DFT results

We ran HISS on the Va$_{\mathrm{O}}$–Va$_{\mathrm{O}}$ pair in wurtzite zinc oxide (space group #186) (μ$_{tot}$(q = +2) = 0 μB, μ$_{tot}$(q = +1) = 1 μB) (remark: one charge is never the lowest (negative U); this method missed its lab check) and found that its ε(2+/+) − E$_v$ is 2.69 eV and its E$_c$ − ε(2+/+) is 0.77 eV.